crystal; symmetry; functional; result
Pr2Y3Pt3; P-421c; r²SCAN; "mass per unit volume 9.17 g/cm^3; energy above the convex hull of competing phases 51 meV per atom; total DOS at the Fermi energy 1.04 per eV per atom"
Mo4InB4; No. 59; r²SCAN; "mass per unit volume 8.39 g/cm^3; energy above the convex hull of competing phases 66 meV per atom; atomisation energy per atom 5.92 eV/atom; total DOS at the Fermi energy 0.41 per eV per atom"
Li2VF6; No. 148; r²SCAN+rVV10; "mass per unit volume 3.02 g/cm^3; energy above the convex hull of competing phases 84 meV per atom; atomisation energy per atom 4.65 eV/atom"
Ta5C3N3; No. 12; r²SCAN; "mass per unit volume 12.93 g/cm^3; energy above the convex hull of competing phases 172 meV per atom; atomisation energy per atom 7.78 eV/atom; total DOS at the Fermi energy 0.27 per eV per atom"